| Compound | Space group | Case | Theory | Remark | γ$_{surf}$ [J/m2] |
|---|---|---|---|---|---|
| VMoF$_{6}$ (10$\bar{1}$0) | R$\bar{3}$, #148 | 4.5 Å film | r2SCAN | - | 0.64 |
| SrB$_{2}$C$_{2}$ (100) | P4/mbm, #127 | 5.4 Å film | HSEsol+SOC | doubtful: it includes the strain energy of another functional's geometry | 2.19 |
| CoCrAs$_{2}$ (100) | Pmn2$_{1}$, #31 | 3.5 Å film | SevenNet-0 (machine-learned potential) | - | 0.81 |
| SrInSn$_{4}$ (010) | Immm, #71 | 10.5 Å film | PET-OMAD-S (machine-learned potential) | - | 0.67 |
| Rh2Pd3 | R-3m | (10-11) surface, 9.4 Å film | HSE03 | doubtful: it includes the strain energy of another functional's geometry | 1.82 |
| Pd$_{3}$Zn$_{2}$O$_{8}$ (100) | C2/m, #12 | 9.4 Å film | HSE06 | - | 0.34 |
| LaScSe$_{2}$ (11$\bar{2}$0) | R$\bar{3}$m, #166 | 15.9 Å film | LDA | doubtful: it includes the strain energy of another functional's geometry | 1.05 |
| AgCuF$_{3}$ (001) | Pnma, #62 | 5.5 Å film | SevenNet-0 (machine-learned potential) | - | 0.18 |
| Ga$_{5}$PAs$_{4}$ (100) | Imm2, #44 | 6.0 Å film | SevenNet-0 (machine-learned potential) | - | 0.58 |
| ScNbP (010) | Pnma, #62 | 7.1 Å film | PBEsol | - | 2.26 |
| Sr$_{4}$Sb$_{2}$O (100) | I4mm, #107 | 4.9 Å film | SCAN+rVV10 | doubtful: it includes the strain energy of another functional's geometry | 0.70 |
| ScZr2Au6 | C2/m | (100) surface, 6.5 Å film | HSE12s | doubtful: it includes the strain energy of another functional's geometry | 1.86 |
| RbKSc$_{2}$As$_{2}$O (100) | I4mm, #107 | 8.7 Å film | HSE12s | doubtful: it includes the strain energy of another functional's geometry | 0.84 |
| HgZnSe$_{2}$ (100) | Pna2$_{1}$, #33 | 14.3 Å film | HSE06 | - | 0.21 |
| ZrAg$_{2}$In (110) | Fm$\bar{3}$m, #225 | 4.7 Å film | rev-vdW-DF2 | doubtful: it includes the strain energy of another functional's geometry | 1.17 |
| iridium monoboride (100) | Pnma, #62 | 11.5 Å film | LDA | doubtful: it includes the strain energy of another functional's geometry | 1.60 |